Simulation summary

compound, symmetry, system, functional, fluorine adsorption energy calculated with the RPBE functional [eV]
diiron phosphide, P6̄2m, "(112̄1) slab, slab: large", RPBE, -0.48
Ru₄Pt₃, Pnma, (100) slab, RPBE, 1.12